Calculated properties

reaction Ti(N(CH3)2)2Cl2* → Ti(N(CH3)2)Cl2* + N(CH3)2* on Si-terminated C54-TiSi2(111) precovered with 8.8 Cl per nm², slab area 1.36 × 10⁻¹⁴ cm² per cell / r²SCAN+rVV10//rev-vdW-DF2 (remark: the same calculation in rev-vdW-DF2 missed its lab check on clean surfaces' barriers; the surface itself rearranges; the layer rearranges into a lower form than its reference; counts from the reactant's rearranged layer; the top may be too high, as its layer is in a higher form than the reactant's; the search may have missed a lower arrangement of the layer; may include a further rebuilding of the surface; DFT didn't follow the whole path) / energy barrier for the surface reaction from the adsorbed initial state: 4.12 eV
low-cristobalite SiO2(101) carrying 4.9 single (Q³) SiOH groups per 100 Å², reaction O-H* + La(iPrCp)3 → O-La(iPrCp)2* + iPrCpH (first ligand exchange), simulation box cross-sectional area: 1.63 nm2 / r²SCAN+rVV10 / ZPE(adsorbed pre-reaction complex) − ZPE(separated reactants): 0.00 eV / ZPE correction to the reaction energy from separated reactants to separated products: -0.01 eV
amorphous InZnO_x (In/Zn = 1/3), O atom (neighbours Zn at 1.95 Å (which has 4 O), Zn at 2.05 Å (5 O), In at 2.14 Å (4 O), In at 2.27 Å (6 O); 1.93 Å from the defect) at an O vacancy (charge +2; the missing O was bonded to 1 In and 3 Zn; nearest metals Zn at 2.3 Å, In at 2.3 Å, Zn at 2.6 Å, Zn at 2.7 Å and Zn at 2.7 Å) / HSE06 on r²SCAN geometries (remark: such values missed their lab check; a learned potential made the glass) / C_Q (e²qQ/h) of ¹⁷O: -2.94 MHz / EFG asymmetry parameter η: 0.31
amorphous InGaZnO4 slab bearing 6.9 OH per square nanometer of surface, band of the antisymmetric deformation of CH3 bonded to Si (6 modes per cell) at the reacting site after the step O-H* + SiMe3(NMe2) → O-SiMe3* + HNMe2, computational cell 1.2 nm² in area / r²SCAN+rVV10 (remark: such values missed their lab check in r2SCAN+rVV10; one small patch, and a learned potential made the glass; the product may have lower forms) / harmonic vibrational frequency (intensity-weighted average): 1446 1/cm / harmonic band position after H → D exchange: 1044 1/cm
outward diffusion of H at the Ru(10-11) surface, the most weakly bound atom of an adsorbed layer of 10.6 H atoms/nm² (7 per cell), with the others left on the surface, from its most stable site up to 2.15 Å deep to that on the surface, no tunneling / rev-vdW-DF2 + harmonic transition-state theory (remark: not checked against measurements; the saddle leads to a state with another adatom moved) / base-10 logarithm of the rate constant in s⁻¹ at 200 °C: 10.0 / base-10 logarithm of the rate constant in s⁻¹ at 300 °C: 10.6 / base-10 logarithm of the rate constant in s⁻¹ at 400 °C: 10.9
zinc-blende InP (F-43m), Cd on In's site next to P on In's site, charge -1, C1 symmetry, local vibrational mode: the 10th highest of 10, in a phonon gap / r²SCAN (remark: its lab check passed, but had no case like this) / harmonic wavenumber: 187 1/cm
the reaction SiClF3* → SiClF2* + F* on Co/Si-terminated CoSi2(110) / r²SCAN+rVV10//rev-vdW-DF2 (remark: not checked against measurements) / reaction energy for separately adsorbed reactants and products: -0.46 eV
gaseous SiMeCl, name: chloro(methyl)silicon / binary-encounter-Bethe (BEB) theory on Hartree-Fock orbitals with an ωB97M-V threshold (remark: this method missed its lab check) / peak electron-impact total ionization cross section (TICS): 9.62 Å²
the aqueous cleavage of the Si-H bond of SiH(SiH3)2-H (a cluster model of silicon) by OH⁻, 2 further explicit waters, etchant at 1 mol/L, associative path / ωB97M-V/C-PCM//B3LYP-D4 (remark: this method missed its lab check; no saddle was found, so a constrained structure stands in for it) / ΔG_TS2 relative to the free reactants (Si-H breaking, T = 25 °C): 44.5 kJ mol⁻¹
CdTe (F-43m), in hydrostatic tension / PBEsol / hydrostatic tensile stress at a mean linear strain of 0.8%: 0.94 GPa / hydrostatic tensile stress at a mean linear strain of 2%: 2.13 GPa / hydrostatic tensile stress at a mean linear strain of 4%: 3.67 GPa / hydrostatic tensile stress at a mean linear strain of 6%: 4.75 GPa / hydrostatic tensile stress at a mean linear strain of 8%: 5.47 GPa / hydrostatic tensile stress at a mean linear strain of 10%: 5.93 GPa
PtF2 adsorbed on Pt(111) / RPBE//rev-vdW-DF2 (remark: the same calculation in rev-vdW-DF2 missed its lab check on binding energies) / harmonic Gibbs free energy of adsorption at 10 Pa and 200 °C: -0.37 eV / harmonic Gibbs free energy of adsorption at 10 Pa and 300 °C: -0.11 eV / harmonic Gibbs free energy of adsorption at 10 Pa and 400 °C: 0.14 eV
As vacancy close to the In0.5Ga0.5As(110)/Al2O3 interface, 3.1 Å into the In0.5Ga0.5As from interface 1, the upper (110) face of In0.5Ga0.5As against Al2O3, at a site bonded to 2 Ga + 2 In, Fermi level at the VBM of In0.5Ga0.5As, against grey As / r²SCAN (remark: one site in one model; not converged with the cell's size; not checked against measurements) / formation energy of the +1 charge state: 1.74 eV
C (Fd-3m), Mg on C's site next to a vacancy of C, charge +1, spin 3/2, about C2h symmetry, nucleus: Mg with 6 C at 2.09 to 2.10 Å, part of the defect, 2.1 Å from the atom with the most spin / r²SCAN on HSE06 geometries (remark: a state with opposed spins is lower; the ground state is unsure) / CQ(²⁵Mg): -27.1 MHz / local spin population from Voronoi analysis: 0.141 electrons
hydroxylated m-HfO2(-111) (2.3 terminal OH and 2.3 μ-OH per nm²), band of the Hf-O stretch of OH bonded to Hf (one mode per cell) at the reacting site after the step O-H* + O-Hf(OH)3* → (O)2Hf(OH)2* + H2O (earlier: HfCl4 binds at O-H and loses Cl as HCl, then H2O replaces the grafted group's Cl with OH, releasing HCl (three times)), computational cell 1.3 nm² in area / rev-vdW-DF2 (remark: not checked against measurements; the product may have lower forms) / surface-normal component of the infrared intensity per cell: 110 km/mol
theta-aluminum(III) oxide (C2/m), interstitial sulfur (S(i)) diffusion, path: the lowest for long-range travel along one line, charge 0 / r²SCAN (remark: not checked against measurements) / ΔP_min, lowest principal value of the transition-state elastic dipole tensor less the orientational average of the ground-state one (P > 0 for expansion): -1.6 eV / intermediate principal value of the saddle-point elastic dipole tensor relative to the orientation-averaged ground state (positive = expansive): -1.1 eV / largest eigenvalue of ΔPij = Pij(saddle) − ⟨Pij(ground state)⟩ averaged over orientations (positive for lattice expansion): 13.3 eV
PbF2 (β polymorph), (111) surface, reaction Pb(acac)2* → Pb vacancy + Pb(acac)2(g) at a top Pb atom (originally bonded to 7 F), periodic surface cell, 1.35 nm² in area / rev-vdW-DF2//r²SCAN+rVV10 (remark: not checked against measurements; a state may be metastable; may include a rearrangement of the surface; the vacancy's form may be peculiar to r2SCAN+rVV10) / energy to desorb the etch product: 2.65 eV
gaseous SiI2, name: diiodosilylene / binary-encounter-Bethe (BEB) theory on G0W0 levels//ωB97X-D3(BJ) (remark: not checked against measurements) / electron-impact ionization rate constant (Maxwellian EEDF, Te = 2 eV): 9.5e-16 m³/s / electron-impact ionization rate constant (Maxwellian EEDF, Te = 3 eV): 6.5e-15 m³/s / electron-impact ionization rate constant (Maxwellian EEDF, Te = 5 eV): 3.5e-14 m³/s / electron-impact ionization rate constant (Maxwellian EEDF, Te = 10 eV): 1.4e-13 m³/s
bare GaN(10-10), reaction TiCl4 → TiCl3* + Cl* (dissociative adsorption), simulation box cross-sectional area: 0.99 nm2 / r²SCAN+rVV10 (remark: other bonds change too) / ZPE contribution to the product energy relative to the separated reactants: 0.01 eV
H2O2-induced Ge–Si bond oxidation with F⁻ participation in aqueous medium for a cluster mimicking SiGe (GeH2(OH)-SiH3), stepwise oxidation by 1 molar preassociated etchant with 3 added explicit waters / LC-ωPBE-D3(BJ)/SMD//B3LYP-D4 (remark: this method missed its lab check; the change with temperature is unreliable; ωB97M-V's barriers for Ge and SiGe are far above those from measured etch rates) / log10 k (Eyring, per bond, k in s⁻¹, 80 °C, 1 M preassociated etchant): -3.9
wurtzite Al0.75Sc0.25N with silicon substituted on 6.25% of cation sites and a compensating cation-vacancy concentration of 2.08% of cation sites, (0001) film under -2% biaxial strain, one quasirandom Al32Sc12Si3N48 supercell, lowest of the unconstrained polarization-reversal paths found, 48 f.u. reversed / HSE06 on r²SCAN+rVV10 geometries (remark: not checked against measurements) / energy barrier to polarisation reversal, ΔEb: 69.4 meV per formula unit
rhombohedral perovskite lanthanum aluminium oxide, hafnium atom occupying an aluminum lattice site complexed with a strontium atom occupying a lanthanum lattice site, most stable geometry for each charge state / DD-r²SCAN (remark: rough, as the host's stress is far from linear; the supercell may bias an open shell's anisotropy; not checked against measurements) / lowest diagonal component of the elastic dipole tensor in its principal axes, for charge state +1 and a Fermi level at the valence band edge (positive if it swells the crystal): 17.9 eV / P2 (principal elastic dipole components ordered P1 ≤ P2 ≤ P3, positive = expansive), q = +1, EF = E_VBM: 22.1 eV / maximum eigenvalue of the elastic dipole tensor Pij for q = +1 and EF = E_VBM (positive = expansive): 25.5 eV
gaseous c-C4F7, name: heptafluorocyclobutyl radical / G0W0@ωB97X-D3(BJ)//ωB97X-D3(BJ) (remark: not checked against measurements) / electron binding energy of occupied level 1, numbered downward from the highest with degenerate levels taken together: 10.8 eV / electron binding energy of occupied level 2, numbered downward from the highest with degenerate levels taken together: 12.6 eV / electron binding energy of occupied level 3, numbered downward from the highest with degenerate levels taken together: 14.6 eV / electron binding energy of occupied level 4, numbered downward from the highest with degenerate levels taken together: 14.9 eV / electron binding energy of occupied level 5, numbered downward from the highest with degenerate levels taken together: 15.8 eV / electron binding energy of occupied level 6, numbered downward from the highest with degenerate levels taken together: 16.3 eV
reaction Ti(CH3CH(CH3)O)(CH3C(CH3)O)* → Ti(CH3CH(CH3)O)* + CH3C(CH3)O* on Si/Ti-terminated Ti5Si3(0001) / harmonic transition-state theory on rev-vdW-DF2 (remark: this method missed its lab check on barriers; the program warned about an electronic state; the saddle has no imaginary mode on a rigid slab) / base-10 logarithm of the forward reaction rate constant in s⁻¹ at 200 °C: 7.3 / base-10 logarithm of the forward reaction rate constant in s⁻¹ at 300 °C: 8.2 / base-10 logarithm of the forward reaction rate constant in s⁻¹ at 400 °C: 8.8 / log10(k_rev/s⁻¹) at 300 °C, per site at unit coverages: 9.3
gas-phase abstraction Mo((CH3)3CN)2Cl2 + CH3 → Mo((CH3)3CN)2Cl + CH3Cl / ωB97M-V//ωB97X-D3(BJ) (remark: this method missed its lab check on transition metals' reaction enthalpies) / heat of reaction ΔH at 298 K: 45.7 kJ mol⁻¹ / ΔG of reaction at 100 °C and 1 bar: 37.5 kJ mol⁻¹ / ΔG of reaction at 200 °C and 1 bar: 35.5 kJ mol⁻¹ / ΔG of reaction at 300 °C and 1 bar: 33.9 kJ mol⁻¹ / ΔG of reaction at 400 °C and 1 bar: 32.4 kJ mol⁻¹